{"compound": "cubic rocksalt (B1) AlN with calcium and tantalum substituting 25% and 12.5% of the cations, respectively", "system": "zero pressure, one Al₃₀Ca₁₂Ta₆N₄₈ SQS", "method": "r2SCAN+rVV10", "effective coordination number of N": 4.0, "average first-shell bond length of N [Å]": 2.024}
{"compound": "GeCl4 adsorbed on bare C54-TiSi2(001)", "system": "coverage 0.64 per nm², reacted: split into Ge (on Si) and 4 × Cl (on Ti), 4 Ge-Cl bonds opened", "method": "r2SCAN+rVV10", "remark": "the thin slab distorts; the surface is metastable, as it has a lower form", "nonlocal dispersion contribution to the adsorption energy [eV]": -0.54}
{"compound": "a-Ga-Zn-O (cation ratio Ga:Zn = 1:2)", "system": "Zn atom (bonded to 4 O; 3.37 Å from the defect) at interstitial H (charge -1; as H on metal; nearest metals Zn at 1.7 Å, Zn at 1.7 Å, Zn at 2.6 Å, Ga at 2.6 Å and Zn at 3.4 Å)", "method": "r²SCAN", "remark": "not checked against measurements; a learned potential made the glass; usually not the lowest form at this charge; without the cell's charged background, about 0.2 eV higher per unit of positive charge; with the core hole its sign may differ", "Zn 1s binding energy shift without final-state effects, relative to the Zn average in the defect-free film [eV]": 0.07, "Zn 1s binding energy shift in the initial-state approximation, relative to the same atom without the defect [eV]": 0.04}
{"compound": "1T-HfS₂", "space_group": "P3̄m1, trigonal", "system": "Liᵢ", "method": "DD-RSH-CAM", "remark": "a lower state may be missing; this method missed its lab check", "highest stable charge state [e]": 1, "lower end of the stable charge-state range [e]": 0.00}